Simulation summary

Q: What does RPBE give for S diffusion along the symmetric tilt grain boundary of hcp Ru with boundary plane (101̄1) and tilt axis [12̄10] (remark: the same calculation in r2SCAN missed its lab check)?
A: The segregation energy from the Ru lattice interior, most stable bulk site as reference (negative = stable segregation) is -0.96 eV.